{"formula": "orthorhombic MgMnPt2", "sg": "Pmmm, orthorhombic", "case": "at 4.5 GPa", "xc": "hybrid DFT (HSE06)", "net moment [μB/atom]": 0.0}
{"formula": "tetragonal LaCo2SiAs", "sg": "I4mm, tetragonal", "xc": "r2SCAN+rVV10", "net moment [μB/atom]": 0.3}
{"formula": "trigonal Mo5S2Se6Te2", "sg": "P3m1, trigonal", "case": "on the lattice of Hf5S2Se6Te2", "xc": "hybrid DFT (HSE06)", "net moment [μB/atom]": 0.5}
{"formula": "ZnRh2", "sg": "Fd-3m", "case": "on the lattice of MgRh2", "xc": "vdW-DF-cx", "remark": "doubtful", "net moment [μB/atom]": 0.0}
{"formula": "trigonal BaInFeF6", "sg": "P3m1, trigonal", "xc": "r2SCAN+rVV10", "net moment [μB/atom]": 0.6}
{"formula": "tetragonal Mn3Ga", "xc": "DFT (r2SCAN)", "net moment [μB/atom]": 0.5, "expt.": "saturation moment per atom 0.25 μB (tetragonal D0_22, approximate value)"}
{"formula": "cubic VS2", "sg": "Pa-3, cubic", "case": "on the lattice of MnS2", "xc": "DFT (PBEsol)", "net moment [μB/atom]": 0.4}
{"formula": "MnGa2Se4", "sg": "I-4", "case": "-2.4% biaxial strain in the (001) plane", "xc": "DFT (LDA)", "net moment [μB/atom]": 0.7}
{"formula": "cubic NbCo2Zn", "sg": "Fm-3m, cubic", "xc": "hybrid DFT (HSE06)", "net moment [μB/atom]": 0.8}
{"formula": "orthorhombic Hf2RuTiO8", "sg": "Cmmm, orthorhombic", "case": "on the lattice of Hf2ZrTiO8", "xc": "hybrid DFT (HSE06)", "net moment [μB/atom]": 0.2}
{"formula": "tetragonal VCo3Al2", "sg": "P4/mmm, tetragonal", "case": "+1.2% uniaxial strain along [001]", "xc": "PBEsol+SOC", "net moment [μB/atom]": 0.4}
{"formula": "cubic MnPb4", "sg": "Im-3m, cubic", "xc": "DFT (PBEsol)", "net moment [μB/atom]": 0.8}
{"formula": "monoclinic TiAu2", "sg": "P2/m, monoclinic", "xc": "hybrid DFT (HSE06)", "net moment [μB/atom]": 0.6}
{"formula": "cubic Ba2CrSbO6", "sg": "Fm-3m, cubic", "case": "+0.75% biaxial strain in the (111) plane", "xc": "PBE0", "net moment [μB/atom]": 0.3}
{"formula": "monoclinic BaMnSO", "sg": "P21/m, monoclinic", "case": "-1% biaxial strain in the (010) plane", "xc": "DFT (r2SCAN)", "net moment [μB/atom]": 0.0}
{"formula": "tetragonal LiFeI4", "sg": "I-4, tetragonal", "xc": "DFT (r2SCAN)", "net moment [μB/atom]": 0.0}
{"formula": "trigonal Co2AgAl", "sg": "P3m1, trigonal", "case": "+2% uniaxial strain along [1-100], other dimensions held", "xc": "rMS-RPBEl", "net moment [μB/atom]": 0.9}
{"formula": "trigonal Sn3VS7Te", "sg": "P3m1, trigonal", "case": "on the lattice of Sn3ZrS7Te", "xc": "DFT (LDA)", "net moment [μB/atom]": 0.1}
{"formula": "hexagonal MnN", "sg": "P-62m, hexagonal", "xc": "r2SCAN+SOC", "net moment [μB/atom]": 1.4}
{"formula": "orthorhombic CrAlS3", "sg": "Cmc21, orthorhombic", "xc": "r2SCAN+rVV10", "net moment [μB/atom]": 0.6}
{"formula": "rhombohedral Ni2SnPbO6", "sg": "R3, rhombohedral", "xc": "r2SCAN+rVV10", "net moment [μB/atom]": 0.4}
{"formula": "orthorhombic Hf2V2CN3", "sg": "Pmm2, orthorhombic", "xc": "LAK", "net moment [μB/atom]": 0.5}
{"formula": "Mn2AlIn", "sg": "P4/mmm", "xc": "optB88-vdW", "net moment [μB/atom]": 1.4}
{"formula": "rhombohedral CaMnSi2O6", "sg": "R-3, rhombohedral", "case": "-3% uniaxial strain along [11-20]", "xc": "PBEsol+SOC", "net moment [μB/atom]": 0.5}